Calculated properties

formula  symmetry  case  measured  theory  remark  result
orthorhombic copper germanide  -  (100) face, 6.2 Å thin film  -  DFT-r2SCAN  -  surface energy per unit area 1.1 J/m²
Ti$_{3}$Fe$_{5}$RuSi$_{3}$  Imm2  -  -  RPA@r2SCAN  -  E$_{f}$ -0.6 eV/atom
Y$_{6}$AsP$_{4}$Bi  C2/m  -  -  DFT-PBEsol  -  V/N 24 Å3/atom
Cu$_{2}$SnS$_{3}$ (dicopper tin trisulfide)  -  thin film exposing the (010) face, around 11 Å in thickness, indices relative to the ordered structure's axes, outermost S exchanged for Te  -  MS0  -  electronic density of states near the Fermi level (within about 0.2 eV) 0.140 states/eV per atom
IrAl2  P-62m  (10-10) surface, 12.3 Å film  -  HISS  doubtful: it includes the strain energy of another functional's geometry  surface energy per unit area 2.2 J/m²
Sc$_{3}$AsTe  P2$_{1}$/m  (100) face, 6.4 Å thin film  -  DFT-HSE06  doubtful: it includes the strain energy of another functional's geometry  surface energy per unit area 1.0 J/m²
TiTa$_{2}$W$_{5}$  I4/mmm  neutral tungsten antisite on the titanium site (WTi), 32-atom host supercell  -  DFT-r2SCAN  -  electronic density of states near the Fermi level (within about 0.4 eV) 0.715 states/eV per atom
YOBr (yttrium oxybromide)  P4/nmm  -  -  DFT-HSE06  -  strong-absorption edge at α = 10 × 10⁴ cm⁻¹ 6.455 eV; R at 589 nm 11.93 %; RI at 589 nm 2.055; extinction coefficient k at 589 nm 0.000; RI at 193 nm 2.962; extinction coefficient k at 193 nm 0.129
Ga$_{5}$Al$_{2}$Sb$_{7}$  I-4m2  tellurium-on-antimony substitution (TeSb) (site 4 of 4), 1-in-14 replacement  -  DFT-PBEsol  -  theoretical widest gap in the density of states around E$_{F}$ 0.273 eV; theoretical energy gap between occupied and unoccupied states 0.000 eV
V5S4  I4/m  -  -  DFT-r2SCAN  -  E$_{f}$ -1.1 eV/atom
AuCu$_{3}$  Pmmm  lithium-on-gold substitution (LiAu), 1-in-8 replacement  -  DFT-PBEsol  -  ΔE$_{sub}$ -0.3 eV
Hf$_{2}$SnS$_{4}$Se$_{2}$  Cm  isolated sheet, 2-layer  -  WC  -  theoretical E$_{gap}$ 0.6 eV
Y$_{3}$FeAl$_{3}$Sn$_{2}$  P-62m  -  -  DFT-PBEsol  -  electronic density of states near the Fermi level (within about 0.2 eV) 0.453 states/eV per atom; Hill shear modulus 56.89 GPa; E$_{VRH}$ 139.0 GPa; elastic stiffness coefficient c$_{11}$ 134.2 GPa; elastic stiffness coefficient c$_{12}$ 46.37 GPa; elastic stiffness coefficient c$_{13}$ 57.99 GPa
Mo2S2SeTe  Pm  sheet, 1 layer  -  r2SCAN+D3(BJ)  doubtful  m$_{h}$* (harmonic average over directions) 0.652 m0
Pd$_{3}$Ni$_{4}$Ge$_{4}$  Imm2  aluminum-on-germanium substitution (AlGe) (9-fold site), 1-in-12 replacement  -  rev-vdW-DF2  -  electronic density of states near the Fermi level (within about 0.4 eV) 0.444 states/eV per atom
HgGa$_{2}$Po$_{4}$  I-42m  (101) face, 16.5 Å thin film  -  DFT-r2SCAN  -  ⟨d$_{NN}$⟩ 2.733 Å; distance between the top and bottom atomic planes of the slab 15.76 Å; minimum interatomic distance 2.616 Å
YWO$_{4}$  C2/c  -  -  OFR2  -  electronic density of states near the Fermi level (within about 0.4 eV) 0.459 states/eV per atom
MgLa3Al  Cmcm  (001) surface, 8.2 Å film  -  DFT-r2SCAN  -  electronic density of states near the Fermi level (within about 0.2 eV) 1.018 states/eV per atom
Sc4Ni6SnGe3  Pm  -  -  DFT-r2SCAN  -  ρ 6.746 g cm⁻³; ⟨d$_{NN}$⟩ 2.533 Å; lattice parameter along the a axis 7.302 Å; b-axis lattice constant 4.185 Å; lattice parameter c 7.415 Å; conventional-cell β 109.3 degrees
GaAlSeS  P-3m1  -  -  HISS  doubtful: the cells may differ in a second way, such as a distortion that only some of them made, so their differences needn't come from the stated change  theoretical smallest valence-to-conduction band gap at the same k-point 3.299 eV
Sc2PdZn6  C2/m  -  -  DFT-r2SCAN  -  E$_{f}$ -0.4 eV/atom
CoAuSn$_{6}$  R-3  iron-on-cobalt substitution (FeCo), 1-in-4 replacement  -  DFT-PBEsol  doubtful  electronic density of states near the Fermi level (within about 0.4 eV) 0.555 states/eV per atom
2H-MoS2  P63/mmc  Si substituting for S, 1 in 16  -  rVV10  -  theoretical energy gap between occupied and unoccupied states 0.036 eV
Li3Ba2TaN4  C2/c  (001) surface, 9.6 Å film  -  GW (G0W0@PBEsol)  -  theoretical smallest valence-to-conduction band gap at the same k-point 2.249 eV
VIrCuGa  F-43m  (110) face, 18.9 Å thin film  -  PET-OMat-S (machine-learned potential)  -  surface energy per unit area 1.6 J/m²
Mn2B  Fddd  (010) surface, 7.1 Å film  -  DFT-PBEsol  -  surface energy per unit area 3.9 J/m²
Sc$_{5}$Au$_{4}$In  P4/mmm  -  -  DFT-PBEsol  -  V/N 19 Å3/atom
Fr$_{2}$PtH$_{4}$  I4/mmm  neutral francium vacancy defect (VFr), 28-atom host supercell  -  DFT-HSE06  -  theoretical widest gap in the density of states around E$_{F}$ 3.024 eV; theoretical energy gap between occupied and unoccupied states 0.000 eV; cell spin magnetic moment 1 μ_B; maximum site-projected spin moment 0.112 μ_B
Co3Ni2Cu3  R3m  Fe substituting for Co (next to 9 Co and 3 Ni), 16.7% Fe  -  DFT-PBEsol  -  electronic density of states near the Fermi level (within about 0.4 eV) 1.018 states/eV per atom; spin polarization P close to the Fermi level -40.18 %; cell spin magnetic moment 11.33 μ_B; maximum site-projected spin moment 2.362 μ_B
Mg$_{2}$AgInTe$_{4}$  I-42m  gallium-on-indium substitution (GaIn), 1-in-4 replacement  -  DFT-r2SCAN  -  lattice parameter along the a axis 6.499 Å; lattice parameter c 12.70 Å; doped-site bond distance d$_{avg}$, averaged over the 4 nearest neighbours 2.652 Å; ΔV$_{atom}$/V$_{atom}$ -1.273 %
Co  P6/mmm  (11-20) surface, 9.7 Å film  Co (Fm-3m): mean surface energy = 1.95 J/m² (solid-vapour, near melting point)  DFT-HSE06  doubtful: it includes the strain energy of another functional's geometry  surface energy per unit area 1.1 J/m²
TaCrAlC  P63mc  (10-10) surface, 10.3 Å film  -  DFT-r2SCAN  -  magnetization M 0.5 μB per atom